AlIn3P2As2 (Pm) by DFT (PBEsol) => E_f -0.3 eV per atom